Calculated properties

DFT (PBE) gives Hf₃Ge₂B₄ in Cmmm, no. 65 (without spin polarization) an enthalpy of formation of -0.62 eV/atom.
r2SCAN+U gives Li₃Fe₂Cr₂O₈ in C2/m, no. 12 (remark: the magnetic order is undecided) a max. atomic moment of 3.97 Bohr magnetons, a volume magnetization μ0M of 0.00 T and an energy advantage of parallel spin alignment over the best alternative arrangement of -34 meV per magnetic atom.
r2SCAN+rVV10 predicts that NiMn₂GeO₆ in R3, no. 146 has an enthalpy of formation of -1.87 eV/atom.
r2SCAN meta-GGA gives TaV₂Re₃ in P4/mmm, no. 123 (without spin polarization) a calculated band-gap energy of 0.00 eV.
r2SCAN+U gives Ba₂SrMnTc₂O₉ in R-3m, no. 166 a D_calc of 6.18 g cm⁻³ and a ΔE vs. competing phases of 36 meV per atom.
G0W0@r2SCAN gives kalsilite (KAlSiO4) in P63 (start: r²SCAN) a smallest direct quasiparticle gap from G0W0 on top of r2SCAN of 8.06 eV and a lowest direct bandgap relative to the fundamental bandgap (one-shot GW from r2SCAN) of 0.10 eV.
r2SCAN meta-GGA gives CsLaZnTe₃ in Cmcm, no. 63 a D_calc of 5.01 g cm⁻³, a ΔE vs. competing phases of -5 meV per atom and a cohesive energy of 3.52 eV/atom. When it is measured, the density is 5.248 g/cm³ (orthorhombic, 153 K, calculated from X-ray cell).
r2SCAN meta-GGA predicts that Np2Rh2In in P4/mbm has a D_calc of 12.32 g cm⁻³, a ΔE vs. competing phases of -112 meV per atom, a cohesive energy of 5.09 eV/atom and a DOS at the Fermi level of 0.76 per eV per atom.
DFT (PBE) predicts that Li₇Al₃SiAs in R3m, no. 160 has a D_calc of 1.98 g cm⁻³, a ΔE vs. competing phases of 32 meV per atom, a cohesive energy of 2.77 eV/atom and a DOS at the Fermi level of 0.16 per eV per atom.
r2SCAN meta-GGA predicts that CsLiCdTe₂ in P4₂/mmc, no. 131 has a calculated band-gap energy of 1.99 eV.
DFT (PBE) gives BaCu₂O₄ in I4₁/a, no. 88 a volume per atom of 13.7 Å³/atom.
r2SCAN meta-GGA predicts that TlCu(CN)₂ in P2₁/c, no. 14 has an enthalpy of formation of 0.25 eV/atom.